Computed values

[RPBE ΔSCF on r²SCAN+rVV10 geometries] pristine molybdenum (110) substrate, surface Mo atom (bonded to H and 10 Mo, and to Si of the adsorbate; level with the adsorbate-free surface's top heavy atom) beside intact adsorbed SiH2, at a coverage of 0.89/nm² (remark: its lab check passed, but had no case like this; at best metastable, as a reacted form is lower): binding energy of the Mo 3d5/2 photoemission line (zero at the Fermi level, calibrated using one measured line) = 227.62 eV, ΔE_B(Mo 3d5/2) relative to the substrate line = -0.28 eV